DFT results

We ran HSE06 on a Si₂Ge≡Ge• centre near the SiO₂/relaxed Si₀.₅Ge₀.₅(001) interface (0.9 Å into the Si0.5Ge0.5 from interface 1, total charge 0, reaction: Ge• + H2S → Ge-SH + H) (remark: one path at one site in one model; the released atom ends up bonded, not free; not checked against measurements) and found that its energy of the initial state relative to the neutral dangling bond alone and H2S in the gas is 0.55 eV and its energy of the final state relative to the neutral dangling bond alone and H2S in the gas is 0.88 eV.
We ran RPBE on a threefold-coordinated Si atom with one dangling bond and three O neighbours, near the interface between SiO₂ and Si₀.₇₅Ge₀.₂₅(001) strained to the Si lattice (3.6 Å into the amorphous SiO2 from interface 2, total charge 0, reaction: Si• + H2S → Si-SH + H) (remark: one path at one site in one model; not checked against measurements) and found that its energy of the initial state relative to the neutral dangling bond alone and H2S in the gas is 0.37 eV and its energy of the final state relative to the neutral dangling bond alone and H2S in the gas is 0.64 eV.